First-principles data

CaCeLa2N4 (space group C2/m), temperature: 600, bands: hse06, carriers: electrons, doping: 19 by phonons at Γ and the response to a field (r²SCAN) -> εs (AMSET input) 190.6, effective POP energy 59 meV
Cu7NaSe8Ti2 (space group P-4m2), temperature: 300, bands: hse06, carriers: electrons, doping: 19 by phonons at Γ and the response to a field (r²SCAN) -> εs (AMSET input) 8.8, effective POP energy 26 meV
ordered Mg0.5Cd0.5Sb2 (space group F222), temperature: 600, bands: hse06, carriers: holes, doping: 19 by phonons at Γ and the response to a field (r²SCAN+rVV10) -> εs (AMSET input) 20.1, effective POP energy 13 meV
Bi6UO12 (space group R-3), temperature: 900, bands: hse06, carriers: electrons, doping: 19 by phonons at Γ and the response to a field (r²SCAN) -> εs (AMSET input) 23.5, effective POP energy 49 meV
InO6SbZn2 (space group R3), temperature: 300, bands: hse06, carriers: electrons, doping: 19 by phonons at Γ and the response to a field (r²SCAN) -> εs (AMSET input) 14.5, effective POP energy 58 meV
MgAgSb (space group I-4c2), temperature: 900, bands: hse06, carriers: holes, doping: 19 by phonons at Γ and the response to a field (r²SCAN+rVV10) -> εs (AMSET input) 30.4, effective POP energy 24 meV
BaBiKO7U (space group Imma), temperature: 900, bands: hse06, carriers: electrons, doping: 19 by phonons at Γ and the response to a field (r²SCAN) -> εs (AMSET input) 16.3, effective POP energy 44 meV
GeO3Sn (space group R-3), temperature: 300, carriers: holes, doping: 19 by phonons at Γ and the response to a field (r²SCAN+rVV10) -> εs (AMSET input) 9.8, effective POP energy 63 meV
CuAu-ordered CuInS2 by phonons at Γ and the response to a field (r²SCAN) -> εs (AMSET input) 12.1, effective POP energy 33 meV
half-Heusler PtSbSc by phonons at Γ and the response to a field (r²SCAN) -> εs (AMSET input) 18.7, effective POP energy 24 meV
AuTe2Y (space group P-421m), temperature: 600, bands: hse06, carriers: holes, doping: 19 by phonons at Γ and the response to a field (r²SCAN) -> εs (AMSET input) 19.4, effective POP energy 19 meV
Cu2Te4TlV (space group Cc), temperature: 600, bands: hse06, carriers: holes, doping: 19 by phonons at Γ and the response to a field (r²SCAN+rVV10) -> εs (AMSET input) 17.2, effective POP energy 6 meV
PtGeTe (space group Pca21), temperature: 600, bands: hse06, carriers: holes, doping: 19 by phonons at Γ and the response to a field (r²SCAN+rVV10) -> εs (AMSET input) 31.0, effective POP energy 24 meV
ordered In0.5Al0.5Sb (space group I-42d), temperature: 300, carriers: electrons, doping: 19 by phonons at Γ and the response to a field (r²SCAN+rVV10) -> εs (AMSET input) 13.8, effective POP energy 24 meV
Cd2O8Sn3 (space group C2/m), temperature: 900, bands: hse06, carriers: electrons, doping: 19 by phonons at Γ and the response to a field (r²SCAN) -> εs (AMSET input) 10.1, effective POP energy 56 meV
AsBi2S2 (space group C2/m) by phonons at Γ and the response to a field (r²SCAN+rVV10) -> εs (AMSET input) 41.3, effective POP energy 21 meV